Q: What does transition-state theory on optB88-vdW//r2SCAN+rVV10 give for the reaction Hf(NMe2)4 → HfC8H24N4(H)* (in which the surface's O-H bond parts, with what it took from the surface in brackets; Hf(NMe2)4 = tetrakis(dimethylamido)hafnium) at a full inhibitor layer of FC6H4NH2 (bound by FC6H4NH2 + OH* → C6H5NF* + H2O; 3.3 per nm²), less one molecule per cell, on a-HfO2 with a surface OH coverage of 6.7 per nm² (10 Pa gas pressure, 1.19 nm² cell) (remark: not checked against measurements; from a constrained structure, not a true saddle; one patch of a glass that a learned potential made; the product can fall back, so it assumes a further step that takes 1 s; with estimated vibrations)?
A: The log10 of the net rate per site in s⁻¹, ignoring competing reactions (150 °C) is -2.8, the log10 of the net rate per site in s⁻¹, ignoring competing reactions (250 °C) is -5.7 and the log10 of the net rate per site in s⁻¹, ignoring competing reactions (350 °C) is -8.1.

Task: estimate the transition-state theory on ωB97M-V//r2SCAN+rVV10 result for the reaction C3H9Si* + HNMe2 → C5H15NSi + H* (HNMe2 = dimethylamine) at a full inhibitor layer of (dimethylamino)trimethylsilane (bound by SiMe3(NMe2) + H* → SiC3H9* + C2H7N; 0.7 per nm²) on methylated amorphous SiO2 with 2.8 Si-CH3/nm² and 1.4 OH/nm² (model of SiOCH) (10 Pa gas pressure, 1.45 nm² cell) (remark: r2SCAN+rVV10 missed its lab check on layers' densities and losses; a higher saddle may lie on the way; one patch of a glass that a learned potential made; the slab may have a lower form).
Answer: log10 of the net rate per site in s⁻¹, ignoring competing reactions (150 °C) -10.5, log10 of the net rate per site in s⁻¹, ignoring competing reactions (250 °C) -8.7, log10 of the net rate per site in s⁻¹, ignoring competing reactions (350 °C) -7.4 and log10 of the net rate per site in s⁻¹, ignoring competing reactions (450 °C) -6.5

Task: estimate the transition-state theory on ωB97M-V//r2SCAN+rVV10 result for the reaction O-H* + Ru(PhEt)(Et-chd) → O-Ru(PhEt)(Et-chd·H)* (Ru(PhEt)(Et-chd) = (1-ethyl-1,4-cyclohexadiene)(ethylbenzene)ruthenium) on amorphous Si2N2O (1.7 NH2/nm², 3.4 OH/nm², 3.4 NH/nm²) (10 Pa gas pressure, 1.18 nm² cell) (remark: r2SCAN+rVV10 missed its lab check on sticking probabilities; a lower path may exist; its edge-sharing tetrahedra may be unusually reactive; one patch of a glass that a learned potential made; the product can fall back, so it assumes a further step that takes 1 s; the slab has a lower form).
Answer: log10 of the net rate per site in s⁻¹, ignoring competing reactions (150 °C) -11.9, log10 of the net rate per site in s⁻¹, ignoring competing reactions (250 °C) -12.7, log10 of the net rate per site in s⁻¹, ignoring competing reactions (350 °C) -13.3 and log10 of the net rate per site in s⁻¹, ignoring competing reactions (450 °C) -13.7

Q: What does transition-state theory on rev-vdW-DF2//r2SCAN+rVV10 give for the reaction MoO2Cl2 → MoOCl2* + O* at a full inhibitor layer of butanethiol (bound by BuSH → C4H9S* + ½ H2; 6.1 per nm²) on clean W(110) (10 Pa gas pressure, 1.48 nm² cell) (remark: not checked against measurements; from a constrained structure, not a true saddle; the adsorbed precursor is ionized, so this holds only at about one per cell; the inhibitors move aside, over an unknown barrier; the top may be a constrained point on the way into the layer; with estimated vibrations)?
A: The log10 of the net rate per site in s⁻¹, ignoring competing reactions (250 °C) is -24.6, the log10 of the net rate per site in s⁻¹, ignoring competing reactions (400 °C) is -19.2 and the log10 of the net rate per site in s⁻¹, ignoring competing reactions (550 °C) is -15.8.

Task: estimate the transition-state theory on rev-vdW-DF2//r2SCAN+rVV10 result for the reaction [O]* + MoOF4 → F* + [O]MoOF3* at a full inhibitor layer of acetic acid (bound by AcOH → C2H3O* + O* + ½ H2; 3.9 per nm²) on clean Mo(110) (10 Pa gas pressure, 1.54 nm² cell) (remark: not checked against measurements; the product can fall back, so it assumes a further step that takes 1 s; what leaves is a radical; with estimated vibrations).
Answer: log10 of the net rate per site in s⁻¹, ignoring competing reactions (250 °C) 0.9, log10 of the net rate per site in s⁻¹, ignoring competing reactions (400 °C) -2.3 and log10 of the net rate per site in s⁻¹, ignoring competing reactions (550 °C) -4.3

Task: estimate the transition-state theory on r2SCAN+rVV10 result for the reaction [C4H6O2]H* + RuO4 → [C4H6O2]ORuO2(OH)* at a full inhibitor layer of butanoic acid (bound by nPrCOOH → C4H7O2* + ½ H2; 6.3 per nm²) on bare Ru(0001) (1.57 nm² cell, gas at 10 Pa) (remark: not checked against measurements; an unconfirmed saddle; the adsorbed precursor is ionized, so this holds only at about one per cell; with estimated vibrations).
Answer: log10 of the net rate per site in s⁻¹, ignoring competing reactions (150 °C) -7.6, log10 of the net rate per site in s⁻¹, ignoring competing reactions (250 °C) -6.3 and log10 of the net rate per site in s⁻¹, ignoring competing reactions (350 °C) -5.4

Q: What does transition-state theory on optB88-vdW//r2SCAN+rVV10 give for the reaction O-H* + HfCl4 → O-HfCl3* + HCl at a full inhibitor layer of 3-hexyne (bound by hexyne + H* → C6H11*; 2.7 per nm²) on amorphous WO3 slab with a surface OH density of 4.1 per nm², modeling the native oxide on tungsten (10 Pa gas pressure, 1.46 nm² cell) (remark: not checked against measurements; from a constrained structure, not a true saddle; one patch of a glass that a learned potential made; the products lie above the transition state; the separated products may be too high; with estimated vibrations)?
A: The log10 of the net rate per site in s⁻¹, ignoring competing reactions (150 °C) is -6.4, the log10 of the net rate per site in s⁻¹, ignoring competing reactions (250 °C) is -5.1 and the log10 of the net rate per site in s⁻¹, ignoring competing reactions (350 °C) is -4.3.

Q: What does transition-state theory on optB88-vdW//r2SCAN+rVV10 give for the reaction HfCp(OMe)3 → C8H13HfO3* + H* (by C-H scission, on the surface's metal atoms; HfCp(OMe)3 = (cyclopentadienyl)trimethoxohafnium) on bare TaN(100), cubic phase, distorted (10 Pa gas pressure, 1.54 nm² cell) (remark: r2SCAN+rVV10 missed its lab check on sticking probabilities; a structure isn't fully relaxed; assumes that the H is carried off; its electronic state is in doubt; the ideal slab's distortion is peculiar to this cell; with estimated vibrations)?
A: The log10 of the net rate per site in s⁻¹, ignoring competing reactions (150 °C) is -2.7, the log10 of the net rate per site in s⁻¹, ignoring competing reactions (250 °C) is 0.3, the log10 of the net rate per site in s⁻¹, ignoring competing reactions (350 °C) is 2.3 and the log10 of the net rate per site in s⁻¹, ignoring competing reactions (450 °C) is 3.6.

Task: estimate the transition-state theory on HSE06-D3(BJ)//r2SCAN+rVV10 result for the reaction O-H* + MoF6 → O-MoF5* + HF at a full inhibitor layer of butylphosphonic acid (bound by BuPO3H2 + OH* → PC4H10O3* + H2O; 5.4 per nm²) on a-Al2O3 with a surface OH coverage of 7.2 per nm² (10 Pa gas pressure, 1.11 nm² cell) (remark: not checked against measurements; from a constrained structure, not a true saddle; one patch of a glass that a learned potential made; the final products' energy is unknown; the reference layer relaxed to a lower form; the slab has a lower form; with estimated vibrations).
Answer: log10 of the net rate per site in s⁻¹, ignoring competing reactions (250 °C) -50.0, log10 of the net rate per site in s⁻¹, ignoring competing reactions (400 °C) -39.0 and log10 of the net rate per site in s⁻¹, ignoring competing reactions (550 °C) -32.0

Q: What does transition-state theory on r2SCAN+rVV10 give for the reaction Hf(MeCp)2Me2 → Hf(MeCp)2Me* + Me* (Hf(MeCp)2Me2 = dimethylbis(methylcyclopentadienyl)hafnium) on clean (100) surface of TiN (10 Pa gas pressure, 1.78 nm² cell) (remark: this method missed its lab check on sticking probabilities; from a constrained structure, not a true saddle; its electronic state is in doubt; the product can fall back, so it assumes a further step that takes 1 s; with estimated vibrations)?
A: The log10 of the net rate per site in s⁻¹, ignoring competing reactions (150 °C) is -5.0, the log10 of the net rate per site in s⁻¹, ignoring competing reactions (250 °C) is -7.0, the log10 of the net rate per site in s⁻¹, ignoring competing reactions (350 °C) is -8.3 and the log10 of the net rate per site in s⁻¹, ignoring competing reactions (450 °C) is -9.3.

Task: estimate the transition-state theory on r2SCAN+rVV10 result for the reaction RuO4 → RuO3* + O* on Cu(100), with half a layer of Cl in fourfold hollows (c(2×2)) (1.01 nm² cell, gas at 10 Pa) (remark: this method missed its lab check on sticking probabilities; a higher saddle may lie on the way; other bonds change too; the product can fall back, so it assumes a further step that takes 1 s; the saddle may be that of another motion; with estimated vibrations).
Answer: log10 of the net rate per site in s⁻¹, ignoring competing reactions (150 °C) -6.4, log10 of the net rate per site in s⁻¹, ignoring competing reactions (250 °C) -7.6, log10 of the net rate per site in s⁻¹, ignoring competing reactions (350 °C) -8.3 and log10 of the net rate per site in s⁻¹, ignoring competing reactions (450 °C) -8.9

Task: estimate the transition-state theory on optB88-vdW//r2SCAN+rVV10 result for the reaction APTES → SiC9H23NO3* (in which the surface's N-Si bond parts; APTES = (3-aminopropyl)triethoxysilane) on amorphous Si3N4 film surface with NH2 and NH site densities of 4.3 and 4.3 nm⁻², respectively (10 Pa gas pressure, 1.16 nm² cell) (remark: r2SCAN+rVV10 missed its lab check on sticking probabilities; crowded by its periodic images; its edge-sharing tetrahedra may be unusually reactive; one patch of a glass that a learned potential made; other bonds change too; the product can fall back, so it assumes a further step that takes 1 s; the slab has a lower form).
Answer: log10 of the net rate per site in s⁻¹, ignoring competing reactions (450 °C) -4.7